Simulation summary

| crystal | symmetry | system | functional | result |
|---|---|---|---|---|
| Si2N2O | Cmc21 | B on Si's site, charge 0, spin 1/2, about C1 symmetry | HSE | combined contribution of all boron atoms to the net spin magnetisation -0.01 electrons; combined contribution of all nitrogen atoms to the net spin magnetisation 0.93 electrons; combined contribution of all oxygen atoms to the net spin magnetisation 0.09 electrons; combined contribution of all silicon atoms to the net spin magnetisation 0.00 electrons |
| zinc-blende SiGe | F-43m | B on Si's site next to a vacancy of Si, an ordered alloy, charge 0, spin 1/2, about Cs symmetry | r²SCAN on HSE06 geometries | combined contribution of all boron atoms to the net spin magnetisation 0.01 electrons; combined contribution of all germanium atoms to the net spin magnetisation 0.69 electrons; combined contribution of all silicon atoms to the net spin magnetisation 0.30 electrons |